{"formula": "hydroxylated α-cristobalite SiO₂(101) (4.9 OH/nm², single silanols)", "case": "etch step (*O)HfF3 + HCl(g) → *OH + HfClF3(g) (HCl breaking the last Hf-O back bond; once the site has reacted with 2 HF; Hf in place of the reacting Si atom; the site also has a dative bond to *OH), supercell cross-section 1.63 nm²", "xc": "rev-vdW-DF2//r2SCAN+rVV10", "remark": "not checked against measurements; the reference surface relaxed to a lower form", "adsorption energy before reaction (negative if bound) [eV]": -0.29, "reaction energy (from the separated reactants to the separated products) [eV]": 0.88, "reaction energy (from the separated reactants to the separated products, at the best site found) [eV]": 0.79}
{"formula": "otherwise H-terminated Si(001)-(2×1) with nonrebonded SB steps", "case": "reaction B2H6(g) → BH3* + BH3(g) (dissociative adsorption) at two neighbouring atoms of a step's edge (bare Si and bare Si), periodic surface cell, 4.73 nm²", "xc": "RPBE//r2SCAN+rVV10", "remark": "not checked against measurements", "adsorption energy before reaction (negative if bound) [eV]": 0.16, "reaction energy (from the separated reactants to the separated products) [eV]": 1.12}